{"compound": "Au3Bi4Gd3", "space_group": "I-43d", "method": "r2SCAN+rVV10", "mean on site force constant (Gd) [N/m]": 75, "mean on site force constant (Au) [N/m]": 103, "mean on site force constant (Bi) [N/m]": 111}
{"compound": "BiGaO3", "space_group": "R3c", "method": "r2SCAN meta-GGA", "mean on site force constant (Bi) [N/m]": 190, "mean on site force constant (Ga) [N/m]": 249, "mean on site force constant (O) [N/m]": 172}
{"compound": "BiGaTe", "space_group": "Pm", "method": "r2SCAN+rVV10", "mean on site force constant (Bi) [N/m]": 102, "mean on site force constant (Ga) [N/m]": 116, "mean on site force constant (Te) [N/m]": 106}
{"compound": "Rh3Te2", "space_group": "Cmcm", "method": "r2SCAN meta-GGA", "mean on site force constant (Rh) [N/m]": 115, "mean on site force constant (Te) [N/m]": 156}
{"compound": "Cd4SeTe3", "space_group": "P-43m", "method": "r2SCAN+rVV10", "mean on site force constant (Cd) [N/m]": 79, "mean on site force constant (Te) [N/m]": 108, "mean on site force constant (Se) [N/m]": 105}
{"compound": "Sn2SeS", "space_group": "Pmn21", "method": "r2SCAN+rVV10", "mean on site force constant (Sn) [N/m]": 78, "mean on site force constant (Se) [N/m]": 85, "mean on site force constant (S) [N/m]": 82}
{"compound": "CGaHf3", "space_group": "Cmcm", "method": "r2SCAN meta-GGA", "mean on site force constant (Hf) [N/m]": 201, "mean on site force constant (Ga) [N/m]": 121, "mean on site force constant (C) [N/m]": 219}
{"compound": "As2InO8Y", "space_group": "I-4m2", "method": "r2SCAN meta-GGA", "mean on site force constant (Y) [N/m]": 267, "mean on site force constant (In) [N/m]": 178, "mean on site force constant (As) [N/m]": 787, "mean on site force constant (O) [N/m]": 267}